Simulation summary

crystal & functional & remark & shortest Ti–Si bond length between adsorbate and surface [Å] & shortest titanium-titanium bond from adsorbate to surface [Å] & shortest N–Ti bond length between adsorbate and surface [Å] & shortest C–Ti bond length between adsorbate and surface [Å] & maximum Ti–N bond distance in the adsorbate [Å] & maximum C–N bond distance in the adsorbate [Å] \\
\hline
Ti(N(CH3)2)3Cp adsorbed on Si/Ti-terminated C54-TiSi2(131) (axes a < b < c) & rev-vdW-DF2 & some starts fell apart, so it may be short-lived & 2.95 & 3.35 & 2.20 & 2.33 & 2.07 & 1.48 \\